Compound	Symmetry	System	Functional	Remark	Result
LaTeSe2O	P4/nmm	-	SevenNet-0 (machine-learned potential)	without LO-TO splitting	ω_max(Γ) 411 cm⁻¹
ScHfZn2	P4/mmm, tetragonal	(110)-oriented surface, 6.9 Å thin film	DFT-HSE06	doubtful: it includes the strain energy of another functional's geometry	E_surf 1.7 J/m^2
ZrCo3B2	P6/mmm, hexagonal	point defect Ga_B, 1/12 substitution	DFT-r2SCAN	-	lattice parameter a 4.869 Å; lattice parameter c 3.039 Å; average of the 6 shortest interatomic distances from the doping site 2.311 Å; atomic volume change ΔΩ/Ω_0 2.484 %
KSnBr3	Cmcm, orthorhombic	neutral point defect Sn_Br (next to 2 Sn), 30 atoms/cell	Hartree-Fock	doubtful	calculated widest gap in the density of states around E_F 5.783 eV
K2Pt	Fm-3m, cubic	(110)-oriented surface, 10.6 Å thin film	HISS	-	electron affinity (EA) 1.8 eV
Fe3Co5Ni2	Cm, monoclinic	point defect Ru_Fe (site 1 of 3), 1/9 substitution	DFT-PBEsol	-	lattice parameter a 15.19 Å; unit cell dimension b 2.462 Å; lattice parameter c 5.885 Å; average of the 12 shortest interatomic distances from the doping site 2.491 Å; atomic volume change ΔΩ/Ω_0 0.242 %
YCu2As2	P-3m1, trigonal	(11-20)-oriented surface, 6.0 Å thin film	DFT-r2SCAN	-	density of states N(E) averaged over approximately E_F ± 0.2 eV 0.655 states/eV per atom
Co2AlGe	P4/mmm, tetragonal	point defect Si_Ge, 1/8 substitution	DFT-PBEsol	-	substitution energy -0.9 eV
ZrTaIr2Si2	P2_1/m, monoclinic	-	DFT-r2SCAN	-	lattice parameter a 6.482 Å; unit cell dimension b 3.872 Å; lattice parameter c 7.323 Å
Ag7Al3	P1	neutral Al vacancy (site 3 of 3), 30-atom cell, Al-rich	DFT-r2SCAN	-	energy of formation 0.6 eV
TaNb8	I4/mmm	(100) surface, 4.9 Å film	DFT-PBEsol	-	E_surf 2.5 J/m^2
Cs2PbPdCl6	Fm-3m, cubic	neutral point defect O_i, 40 atoms/cell	DFT-HSE06	-	density of states N(E) averaged over approximately E_F ± 0.4 eV 0.270 states/eV per atom
Sr8Ag	I4/mmm, tetragonal	(100)-oriented surface, 13.7 Å thin film	DFT-HSE06	-	WF 2.6 eV
ordered Hf0.25Zr0.5Ti0.25SiO4	P-4m2, tetragonal	-	HSEsol	-	calculated band-gap energy 4.2 eV
GdFeO3-type BiMnO3	-	(100)-oriented surface, 5.6 Å thin film	DFT-HSE06	-	largest local magnetic moment (spin contribution) 3.403 μ_B
Ca5Pd4Ag	P4/mmm, tetragonal	(110)-oriented surface, 9.9 Å thin film	PET-OMAD-S (machine-learned potential)	-	E_surf 0.7 J/m^2
Sc10Sb3As3	P-62m	Sn substituting for As, 1 in 6	DFT-r2SCAN	-	lattice parameter a 8.230 Å; lattice parameter c 5.855 Å; average of the 11 shortest interatomic distances from the doping site 3.092 Å; atomic volume change ΔΩ/Ω_0 1.551 %
Sc2IrPd3Si4	C222, orthorhombic	point defect Ni_Pd (4-fold site), 1/9 substitution	DFT-HSE06	-	substitution energy 0.1 eV
Ru7Co5	P3m1, trigonal	point defect Fe_Ru (site 5 of 7), 4.76% Fe-doped	r²SCAN+rVV10	not the ground state	density of states N(E) averaged over approximately E_F ± 0.4 eV 0.950 states/eV per atom; degree of spin polarisation around E_F -15.63 %; total magnetization of the cell 28.18 μ_B; largest local magnetic moment (spin contribution) 2.802 μ_B
ordered In0.5Ga0.5Se	Pmma, orthorhombic	2D form, 1-layer slab	rVV10	-	cleavage energy 0.3 J/m^2
SrVO3	P2_1/m, monoclinic	-	DFT-r2SCAN	-	lattice parameter a 5.835 Å; unit cell dimension b 4.002 Å; lattice parameter c 6.917 Å
Ir5Rh4	Immm	(001) surface, 17.1 Å film	DFT-PBEsol	-	E_surf 3.2 J/m^2
Au3Ag12Cu	P4/mmm, tetragonal	-	DFT-HSE06	doubtful	density of states N(E) averaged over approximately E_F ± 0.4 eV 0.245 states/eV per atom
BaPt2GeBi	P2_1/m, monoclinic	(010)-oriented surface, 7.0 Å thin film	DFT-HSE06	doubtful: it includes the strain energy of another functional's geometry	E_surf 0.7 J/m^2
ScMnRh2	P4/mmm, tetragonal	point defect Pt_Rh, 1/16 substitution	DFT-PBEsol	-	substitution energy -0.5 eV
TaMoS4	Pmma	sheet, 1 layer	HSE06+D3(BJ)	-	WF 6.2 eV
ordered Hg0.5Zn0.5S0.75Se0.25	Cm, monoclinic	neutral point defect S_i, 32 atoms/cell	DFT-HSE06	-	calculated widest gap in the density of states around E_F 1.208 eV; calculated E_gap (HOMO-LUMO) 1.208 eV
D022 NbPd3	I4/mmm	-	vdW-DF2	-	density of states N(E) averaged over approximately E_F ± 0.4 eV 0.537 states/eV per atom
Ti2Ru3Ga	P4/mmm, tetragonal	(110)-oriented surface, 8.6 Å thin film	HSE12s	-	WF 4.5 eV
MgTl2Cl4	C2/m	(010) surface, 9.5 Å film	MS0	doubtful: it includes the strain energy of another functional's geometry	E_surf 0.2 J/m^2
ordered In0.5Al0.5N	R3m, rhombohedral	point defect C_N (next to 1 Al and 3 In), 1/16 substitution	SG4	-	substitution energy 3.5 eV
La3Cu	Imm2, orthorhombic	(100)-oriented surface, 5.4 Å thin film	r²SCAN+SOC	-	calculated band-gap energy 0.0 eV